Computed values

At the anisotropic Eliashberg theory in r2SCAN level, Zr₈Mg in I4/mmm shows an anisotropic Eliashberg T_c (r2SCAN, with any spin-orbit correction) of 5.8 K.
At the DD-r2SCANH with spin-orbit coupling level, TiZrCa₂Ge₂O₁₀ in P1̄ shows a difference between the lowest direct and fundamental band gaps (E_dir − E_g) in DD-r2SCANH of 0.13 eV.
At the DFT-r2SCAN level, Mg₂Y₂La in Cmcm shows a volume per atom of 30.3 Å³ per atom.
According to DFT-r2SCAN, the (10-1) surface of YZr4N6 in C2/m has a γ_surf of 0.99 J m⁻².
At the r2SCAN+rVV10 level, SnCdSbP in I2₁2₁2₁ shows a bulk modulus B of 53 GPa.
According to Boltzmann equation in the hybrid HSE06, MgMnTi2O6 in R3 (remark: without scattering by spins) has a max/min LTC anisotropy at 300 K (DFT-HSE06 + BTE) of 1.12, a lattice thermal conductivity along the least conductive direction at 300 K (BTE, HSE06) of 6.73 W m-1 K-1 and a κ_l,avg (HSE06, T = 300 K) of 7.27 W m-1 K-1.
At the DFT-r2SCAN level, Au₆Ca₂Ge₃ in R3̄c shows a mass density of 11.06 g/cm³, an energy relative to competing phases of 69 meV per atom, a cohesive energy E_c of 3.69 eV atom⁻¹ and a DOS(E_F) of 0.31 per eV per atom.
At the PBEsol against the same mixture relaxed again level, CuZr₂Sb₃ in P4̄m2 (compare: mixture) shows a formation energy with respect to competing phases (PBEsol) of 65 meV per atom.
According to DFT-PBEsol, Cr₃Nb₃N in Fd3̄m has a volume per atom of 13.1 Å³ per atom.
At the r2SCAN+rVV10 level, Al₄GeC₄ in P6₃mc shows a mass density of 3.65 g/cm³ and a cohesive energy E_c of 5.61 eV atom⁻¹.
At the DFT-HSE06 level, Sc₄Ge₃ in I4̄3d shows a volume per atom of 20.1 Å³ per atom.
At the DFT-r2SCAN level, the Ni₃Mo(100) surface in Pmmn (non-spin-polarized) shows a work function Φ of 5.07 eV.
At the PBEsol, with HSE06's band energies level, CaLi₂SiO₄ in I4̄2m shows a percentage of n-type resistivity due to acoustic-phonon scattering, rounded to the nearest 5% of 15 %, an electron momentum relaxation time of 15 fs, a mobility of electrons along the most favourable axis, calculated with full matrix elements of 54 cm² V⁻¹ s⁻¹, an abs(S) at n_e = 10¹⁸ cm⁻³ (same model) of 360 μV K⁻¹, a HSE06 electron DOS effective mass of 0.50 m₀ and an electron mobility perpendicular to the c axis in a tetragonal, trigonal or hexagonal crystal of 54 cm² V⁻¹ s⁻¹.
At the r2SCAN+rVV10 level, InSe₂ in P2₁/c shows an E_f of -0.52 eV atom⁻¹.
According to DFT-r2SCAN, TlV2Cl8 in P-1 has a mass density of 3.53 g/cm³, an energy relative to competing phases of 25 meV per atom and a cohesive energy E_c of 3.44 eV atom⁻¹.
At the HSE06+D3 level, AlNd₃Te₆ in Cmc2₁ (remark: 4f moments left out) shows a magnetic moment per atom of 0.00 Bohr magnetons per atom.